Task: estimate the r2SCAN result for Ac6WO12 [R-3].
Answer: volume 17.6 Å³ per atom

Task: estimate the r2SCAN+rVV10 result for C22H8I2O2 [P21/c].
Answer: volume 11.2 Å³ per atom

Q: What does r2SCAN give for Ba7Hf(BO3)6 [R-3]?
A: The volume is 15.1 Å³ per atom.

Task: estimate the r2SCAN result for sodium barium neptunium oxide (Na2BaNp2O7) [I4/mmm, No. 139].
Answer: volume 15.6 Å³ per atom